Formula	Case	Method	Remark	Relative enthalpy at 298 K (vs. separated reactants) [kJ/mol]
the product complex of the gas-phase protolysis Nb(CH3O)5 + HCOOH → Nb(CH3O)4(HCOO) + CH3OH	singlet	ωB97M-V//ωB97X-D3(BJ)	not checked against measurements	-109.3
reactant complex of the gas-phase protolysis Sc(Me-amd)Cp2 + N2H4 → Sc(NH2NH)Cp2 + HMe-amd	singlet; HMe-amd: N,N'-dimethylacetamidine, Me-amd: N,N'-dimethylacetamidinate	PW6B95-D3(BJ)//ωB97X-D3(BJ)	not checked against measurements	-43.5
intermediate complex on the reactant side of the transition state for the gas-phase insertion Ta(CH₃)₃Cl₂ + SiF₂ → Ta(SiF₂CH₃)(CH₃)₂Cl₂	total electron spin 0	ωB97M-V//ωB97X-D3(BJ)	not checked against measurements	-17.4
product complex of the gas-phase silylation NbCp(CO)4 + SiH4 → Nb(SiH3)(CO)4 + CpH	total electron spin 0	r2SCAN-D4//ωB97X-D3(BJ)	not checked against measurements	109.1
intermediate of the gas-phase ligand exchange NiCp(NO) + AlH3 → NiH(NO) + AlH2Cp	on the singlet surface, new bonds made with the old ones still present	r2SCAN-D4//ωB97X-D3(BJ)	not checked against measurements; spin-contaminated	-40.1
intermediate in the gas-phase ligand-exchange reaction MoOCl₃ + Al(C₂H₅)₃ → MoO(C₂H₅)Cl₂ + Al(C₂H₅)₂Cl	doublet, with both the old and the new bonds, off the path	PW6B95-D3(BJ)//ωB97X-D3(BJ)	not checked against measurements	-117.6
reactant complex of the gas-phase ligand exchange Mo(N(CH3)2)4 + SiH2I2 → Mo(N(CH3)2)3I + SiH2IN(CH3)2	total electron spin 0	PW6B95-D3(BJ)//ωB97X-D3(BJ) (ωB97X-V for some structures)	not checked against measurements	-45.5
VCl₄···(CH₃)₃CNH₂ reactant complex on the gas-phase protonolysis pathway to V((CH₃)₃CNH)Cl₃ + HCl	total electron spin 1/2	r2SCAN-D4//ωB97X-D3(BJ)	not checked against measurements	-64.9